First-principles data

[r²SCAN-D4/SMD//B3LYP-D4] aqueous cleavage of the Si-Si bond of Si(SiH3)(CH3)(OH)-SiH3 (a cluster model of silicon with carbon) by OH⁻, explicit solvation by 3 further H2O, 1 mol dm⁻³ etchant, by an associative mechanism (remark: this method missed its lab check): Gibbs free energy of the reactant complex relative to the separated reactants at 25 °C = -12.8 kJ/mol, ΔG at 25 °C from the separated reactants to the first transition state (Si–O bond formation with hydrogen transfer) = 39.1 kJ/mol, Gibbs free energy at 25 °C of adduct intermediate Int1 referenced to the infinitely separated reactants = 35.3 kJ/mol, ΔG(TS2, Si–Si cleavage) vs. separated reactants at 25 °C = 51.9 kJ/mol, ΔG(IM2) relative to isolated reactants (bond cleaved, new group on central atom, T = 25 °C) = -6.9 kJ/mol, free energy of the H-transfer transition state TS3 relative to the isolated reactants at 25 °C = -11.0 kJ/mol
[rev-vdW-DF2] substitutional Ge at the Ni site 1.4 Å below the Al-terminated NiAl(100) surface (remark: this method missed its lab check on pure metals; metastable, as the impurity lies over 1 eV lower away from the site; reference state: run without spin, though it may be magnetic): segregation energy relative to the equivalent site 4.3 Å below the surface (negative if this site is favored) = -0.30 eV
[HSE06 ΔSCF on r²SCAN geometries] In2O3 with an amorphous structure, In atom (with a share of the trapped electrons; neighbours O at 2.07, 2.13, 2.14 and 2.40 Å; nearest metal In at 2.85 Å; 2.9 Å from the defect) at interstitial H (charge -1; as a hydroxyl; nearest metals In at 2.7 Å, In at 2.8 Å, In at 2.9 Å, In at 3.0 Å and In at 3.1 Å) (remark: not checked against measurements; a learned potential made the glass; it may ionize in a larger cell; metals trap two of the electrons, and in HSE06 such forms are almost never as stable as charge +1; without the cell's charged background, about 0.2 eV higher per unit of positive charge): E_B(In 3d) − ⟨E_B(In 3d, defect-free film)⟩ = -0.35 eV
[TASK] O-deficient site (V_O) with added S close to the a-Al2O3/a-InGaZnO4 interface, depth in a-Al2O3 = 2.0 Å, relative to interface 1 (remark: one site in one model; a metastable level in HSE06; the same calculation in HSE06 missed its lab check): thermodynamic transition level ε(+2/+1) relative to the valence band maximum of amorphous InGaZnO4 = 1.83 eV, thermodynamic transition level ε(+1/0) relative to the valence band maximum of amorphous InGaZnO4 = 0.44 eV